Calculated properties

| compound | system | functional | remark | result |
|---|---|---|---|---|
| the reaction MoF5* → MoF4* + F* on Mo(110) | - | harmonic transition-state theory on r2SCAN+rVV10//rev-vdW-DF2 | the same calculation in rev-vdW-DF2 missed its lab check on barriers; it probably has a faster way to split | log10 of the forward rate constant in s⁻¹ (200 °C) 11.4; log10 of the forward rate constant in s⁻¹ (300 °C) 11.6; log10 of the forward rate constant in s⁻¹ (400 °C) 11.7; log10 of the backward rate constant in s⁻¹ (300 °C, per site at unit coverages) 6.1; log10 of the reaction probability per collision from the gas (300 °C) 0.0 |
| RuH(PF3)3* → Ru(PF3)3* + H* on the Al-terminated RuAl(100) surface | - | harmonic transition-state theory on r2SCAN+rVV10//rev-vdW-DF2 | the same calculation in rev-vdW-DF2 missed its lab check on barriers | log10 of the forward rate constant in s⁻¹ (200 °C) 6.8; log10 of the forward rate constant in s⁻¹ (300 °C) 8.0; log10 of the forward rate constant in s⁻¹ (400 °C) 8.8; log10 of the backward rate constant in s⁻¹ (300 °C, per site at unit coverages) 4.9 |
| the reaction CH3C(CH2)N* → CH3C(CH)N* + H* on W(110) | - | harmonic transition-state theory on r2SCAN+rVV10//rev-vdW-DF2 | the same calculation in rev-vdW-DF2 missed its lab check on barriers | log10 of the forward rate constant in s⁻¹ (200 °C) 10.4; log10 of the forward rate constant in s⁻¹ (300 °C) 10.9; log10 of the forward rate constant in s⁻¹ (400 °C) 11.3; log10 of the backward rate constant in s⁻¹ (300 °C, per site at unit coverages) 4.4 |
| decomposition of surface-bound HCN to surface-bound CN and hydrogen adatom on Ru(10-11) | - | harmonic transition-state theory on optB88-vdW//rev-vdW-DF2 | the same calculation in rev-vdW-DF2 missed its lab check on barriers | log10 of the forward rate constant in s⁻¹ (200 °C) 8.3; log10 of the forward rate constant in s⁻¹ (300 °C) 9.2; log10 of the forward rate constant in s⁻¹ (400 °C) 9.8; log10 of the backward rate constant in s⁻¹ (300 °C, per site at unit coverages) 5.7; log10 of the reaction probability per collision from the gas (300 °C) 0.0 |
| the reaction Ti(CH3NCH2)(N(CH3)2)2(Cp)* → Ti(N(CH3)2)2(Cp)* + CH3NCH2* on Si-terminated C49-TiSi2(021) (axes a < c < b) | - | harmonic transition-state theory on rev-vdW-DF2 | this method missed its lab check on barriers | log10 of the forward rate constant in s⁻¹ (200 °C) 1.7; log10 of the forward rate constant in s⁻¹ (300 °C) 3.6; log10 of the forward rate constant in s⁻¹ (400 °C) 4.9; log10 of the backward rate constant in s⁻¹ (300 °C, per site at unit coverages) -3.6 |
| reaction star-C4* → CCC* + C* on Si-terminated tetragonal MoSi2(112) | star-C4: three bare carbon atoms around a fourth | harmonic transition-state theory on r2SCAN+rVV10//rev-vdW-DF2 | the same calculation in rev-vdW-DF2 missed its lab check on barriers; the surface itself rearranges | log10 of the forward rate constant in s⁻¹ (200 °C) 5.3; log10 of the forward rate constant in s⁻¹ (300 °C) 6.8; log10 of the forward rate constant in s⁻¹ (400 °C) 7.9; log10 of the backward rate constant in s⁻¹ (300 °C, per site at unit coverages) 2.5 |
| reaction Ta(CO)* → Ta* + CO* on N-terminated ε-TaN(10-11) | - | harmonic transition-state theory on RPBE//rev-vdW-DF2 | - | log10 of the forward rate constant in s⁻¹ (200 °C) 1.8; log10 of the forward rate constant in s⁻¹ (300 °C) 3.9; log10 of the forward rate constant in s⁻¹ (400 °C) 5.4 |
| the reaction CH3C(CH2)NC* + O* → CH3C(CH)NC* + OH* on Ni(111) | - | harmonic transition-state theory on RPBE//rev-vdW-DF2 | - | log10 of the forward rate constant in s⁻¹ (200 °C, per site at unit coverages) 5.7; log10 of the forward rate constant in s⁻¹ (300 °C, per site at unit coverages) 7.2; log10 of the forward rate constant in s⁻¹ (400 °C, per site at unit coverages) 8.2; log10 of the backward rate constant in s⁻¹ (300 °C, per site at unit coverages) 5.5 |
| the reaction CH3C(O)2CHC(CH3)O* → acac* + O* on Rh(211) | acac: acetylacetonate | harmonic transition-state theory on RPBE//rev-vdW-DF2 | - | log10 of the forward rate constant in s⁻¹ (200 °C) 11.6; log10 of the forward rate constant in s⁻¹ (300 °C) 11.9; log10 of the forward rate constant in s⁻¹ (400 °C) 12.1; log10 of the backward rate constant in s⁻¹ (300 °C, per site at unit coverages) -3.8 |
| RhCl(CO)2* + AlH3* → AlH3Cl* + Rh(CO)2* step on the (110) surface of RhAl with mixed Al/Rh termination | - | harmonic transition-state theory on r2SCAN+rVV10//rev-vdW-DF2 | the same calculation in rev-vdW-DF2 missed its lab check on barriers; further bonds break past the saddle | log10 of the forward rate constant in s⁻¹ (200 °C, per site at unit coverages) 2.8; log10 of the forward rate constant in s⁻¹ (300 °C, per site at unit coverages) 4.5; log10 of the forward rate constant in s⁻¹ (400 °C, per site at unit coverages) 5.7; log10 of the backward rate constant in s⁻¹ (300 °C, per site at unit coverages) -3.3 |
| elementary step Mo(N(CH3)2)(NH2)* → Mo(NH2)* + N(CH3)2* over β-Mo2N(001) with mixed Mo/N termination | - | harmonic transition-state theory on r2SCAN+rVV10//rev-vdW-DF2 | the same calculation in rev-vdW-DF2 missed its lab check on barriers; the saddle has no imaginary mode on a rigid slab; an earlier saddle may be higher | log10 of the forward rate constant in s⁻¹ (200 °C) 0.1; log10 of the forward rate constant in s⁻¹ (300 °C) 2.3; log10 of the forward rate constant in s⁻¹ (400 °C) 3.9; log10 of the backward rate constant in s⁻¹ (300 °C, per site at unit coverages) 10.4 |
| the reaction Ti(NH2)Br4* → Ti(HBr)(NH)Br3* on N/Ti-terminated TiN(100) | - | harmonic transition-state theory on rev-vdW-DF2 | this method missed its lab check on barriers | log10 of the forward rate constant in s⁻¹ (200 °C) 1.1; log10 of the forward rate constant in s⁻¹ (300 °C) 3.4; log10 of the forward rate constant in s⁻¹ (400 °C) 5.0; log10 of the backward rate constant in s⁻¹ (300 °C) 11.7 |
| the reaction HCHO* → HCO* + H* on Si-terminated IrSi(011) (axes b < a < c) | - | harmonic transition-state theory on rev-vdW-DF2 | this method missed its lab check on barriers | log10 of the forward rate constant in s⁻¹ (200 °C) 7.1; log10 of the forward rate constant in s⁻¹ (300 °C) 8.1; log10 of the forward rate constant in s⁻¹ (400 °C) 8.9; log10 of the backward rate constant in s⁻¹ (300 °C, per site at unit coverages) 8.2; log10 of the reaction probability per collision from the gas (300 °C) 0.0 |
| reaction Ti(CH3CH(CH2)CH3)(CH3)Cl2* + H* → Ti(CH3)Cl2* + CH3CH(CH3)CH3* on Al-terminated γ-TiAl(110) | - | harmonic transition-state theory on optB88-vdW//rev-vdW-DF2 | the same calculation in rev-vdW-DF2 missed its lab check on barriers; a much lower path may exist | log10 of the forward rate constant in s⁻¹ (200 °C, per site at unit coverages) -0.5; log10 of the forward rate constant in s⁻¹ (300 °C, per site at unit coverages) 2.0; log10 of the forward rate constant in s⁻¹ (400 °C, per site at unit coverages) 3.8; log10 of the backward rate constant in s⁻¹ (300 °C, per site at unit coverages) 0.9 |
| decomposition of surface-bound NH2NH to surface-bound NHNH and hydrogen adatom on Ir(211) | - | harmonic transition-state theory on optB88-vdW//rev-vdW-DF2 | the same calculation in rev-vdW-DF2 missed its lab check on barriers | log10 of the forward rate constant in s⁻¹ (200 °C) 7.4; log10 of the forward rate constant in s⁻¹ (300 °C) 8.5; log10 of the forward rate constant in s⁻¹ (400 °C) 9.3; log10 of the backward rate constant in s⁻¹ (300 °C, per site at unit coverages) 1.2 |
| scission of surface-bound Al(CH3)2 into surface-bound Al(CH3) and CH3 on the Al/Ni termination of NiAl(110) | - | harmonic transition-state theory on rev-vdW-DF2 | this method missed its lab check on barriers | log10 of the forward rate constant in s⁻¹ (200 °C) 7.2; log10 of the forward rate constant in s⁻¹ (300 °C) 8.0; log10 of the forward rate constant in s⁻¹ (400 °C) 8.5; log10 of the backward rate constant in s⁻¹ (300 °C, per site at unit coverages) 11.1 |
| SiFI3(ads) → SiI3(ads) + F(ads) on NiSi(111) with mixed Ni/Si termination | - | harmonic transition-state theory on r2SCAN+rVV10//rev-vdW-DF2 | the same calculation in rev-vdW-DF2 missed its lab check on barriers; the path may rise further; only an estimate, as no saddle converged; further bonds break past the saddle | log10 of the forward rate constant in s⁻¹ (200 °C) 8.7; log10 of the forward rate constant in s⁻¹ (300 °C) 9.4; log10 of the forward rate constant in s⁻¹ (400 °C) 9.8; log10 of the backward rate constant in s⁻¹ (300 °C, per site at unit coverages) -6.0; log10 of the reaction probability per collision from the gas (300 °C) -1.6 |
| Al–ligand bond scission in adsorbed Al(N(CH3)2)3I yielding surface-bound Al(N(CH3)2)2I and N(CH3)2 fragments on Al/Sc-terminated Al3Sc(111) | - | harmonic transition-state theory on r2SCAN+rVV10//rev-vdW-DF2 | the same calculation in rev-vdW-DF2 missed its lab check on barriers | log10 of the forward rate constant in s⁻¹ (200 °C) 7.6; log10 of the forward rate constant in s⁻¹ (300 °C) 8.7; log10 of the forward rate constant in s⁻¹ (400 °C) 9.4; log10 of the backward rate constant in s⁻¹ (300 °C, per site at unit coverages) 5.6 |
| elementary step WO(OH)* + * → WO2* + H* on tetragonal WSi2(112) with Si termination | - | harmonic transition-state theory on optB88-vdW//rev-vdW-DF2 | the same calculation in rev-vdW-DF2 missed its lab check on barriers | log10 of the forward rate constant in s⁻¹ (200 °C) 4.5; log10 of the forward rate constant in s⁻¹ (300 °C) 5.9; log10 of the forward rate constant in s⁻¹ (400 °C) 6.8 |
| reaction cyclo[C(CCH2)CCHCHCH]* → cyclo[CCCHCHCH]* + CH2C* on Ru/Si-terminated CsCl-type RuSi(110) | - | harmonic transition-state theory on r2SCAN+rVV10//rev-vdW-DF2 | the same calculation in rev-vdW-DF2 missed its lab check on barriers | log10 of the forward rate constant in s⁻¹ (200 °C) -5.2; log10 of the forward rate constant in s⁻¹ (300 °C) -1.9; log10 of the forward rate constant in s⁻¹ (400 °C) 0.4; log10 of the backward rate constant in s⁻¹ (300 °C, per site at unit coverages) 6.0 |
| CH3N(CH2)CH3(ads) → N(CH3)2(ads) + CH2(ads) on Al-terminated theta-CuAl2(001) | - | harmonic transition-state theory on optB88-vdW//rev-vdW-DF2 | the same calculation in rev-vdW-DF2 missed its lab check on barriers | log10 of the forward rate constant in s⁻¹ (200 °C) 3.8; log10 of the forward rate constant in s⁻¹ (300 °C) 5.6; log10 of the forward rate constant in s⁻¹ (400 °C) 6.8; log10 of the backward rate constant in s⁻¹ (300 °C, per site at unit coverages) -4.0 |
| reaction Co(iPr-amd)* + H* → Co* + HiPr-amd* on Al/Co-terminated CoAl(110) | HiPr-amd: N,N'-diisopropylacetamidine, iPr-amd: N,N'-diisopropylacetamidinate | harmonic transition-state theory on RPBE//rev-vdW-DF2 | the program warned about an electronic state; may include the slab's own magnetism; the saddle is only one stage's, and another may be higher; DFT didn't follow the whole path | log10 of the forward rate constant in s⁻¹ (200 °C, per site at unit coverages) 0.6; log10 of the forward rate constant in s⁻¹ (300 °C, per site at unit coverages) 2.9; log10 of the forward rate constant in s⁻¹ (400 °C, per site at unit coverages) 4.5 |